Si(110), with one H on each top Si atom versus amorphous HfO2 with 6.7 OH per nm², initial uptake of MoO2Cl2 after the inhibitor (dimethylamino)trimethylsilane (100 Pa; a full layer wherever it stays), precursor at 10 Pa by transition-state theory on r2SCAN+rVV10 (no better than guessing on published processes) (remark: this method missed its lab check on sticking probabilities; first steps on ideal surfaces, not a film's selectivity; one patch of a glass that a learned potential made; this approach missed its lab check on selectivity) → log10 of the uptake rate on H-terminated Si(110) over that on HfO2 (250 °C) -8.6